Simulation summary

At the HSE06 on r²SCAN geometries level, an O atom (bonded to 1 In, 1 Ga and 2 Zn; 2.69 Å from the defect) at an O vacancy holding one H (charge -1; as H on metal; the missing O was bonded to 1 In and 3 Zn; nearest metals Zn at 1.7 Å, Zn at 1.9 Å, Zn at 2.6 Å, In at 3.1 Å and Ga at 3.3 Å) in InGaZnO4 in the amorphous phase (remark: such values missed their lab check; a learned potential made the glass; metals trap two of the electrons, and in HSE06 such forms are almost never as stable as charge +1) shows a nuclear quadrupole coupling constant C_Q of ¹⁷O of 2.84 MHz.